TiSnAs2Te2 (Imm2, No. 44) | optB88-vdW (remark: doubtful: it includes the strain energy of another functional's geometry) | enthalpy of formation -0.26 eV per atom
CrRh2O4 (Fd-3m, No. 227) | DFT (PBEsol) (remark: doubtful) | enthalpy of formation -0.83 eV per atom
SrAu5 (P6/mmm) | r2SCAN meta-GGA | enthalpy of formation -0.49 eV per atom
monoclinic CoSb2 (P21/c, No. 14) | PET-OMat-S (machine-learned potential) | enthalpy of formation -0.16 eV per atom [observed: formation enthalpy -54 kJ/mol (298 K)]